Calculated properties

Task: estimate the LDA result for Zr₄Ti₄CuAg₃ [Cm, no. 8] (biaxially strained by +3% in the (010) plane, cell otherwise fixed).
Answer: electronic density of states near the Fermi level (within about 0.4 eV) 0.964 states/eV per atom

Q: What does r2SCAN give for Ba₂AcLaO₄I₂ [Cm, no. 8]?
A: The orientationally averaged effective hole mass (harmonic average) is 2.678 m₀ and the energy difference ΔE with respect to the Amm2 arrangement having 53% dissimilar-atom pairs is -4.456 meV/atom.

Task: estimate the r2SCAN result for Y₂Nb₃FeGe₄ [C222, no. 21].
Answer: formation energy -0.6 eV atom⁻¹

Task: estimate the rSCAN result for pyrite-type MgSe₂.
Answer: mean atomic volume 23 Å³/atom